| crystal | symmetry | case | theory | calculated VBM–CBM gap [eV] |
|---|---|---|---|---|
| TlMgSbBr6 | P312 | - | r2SCAN | 2.90 |
| CsFe₂P₂ | I4/mmm | on the lattice of CsFe2As2 | PBEsol | 0.00 |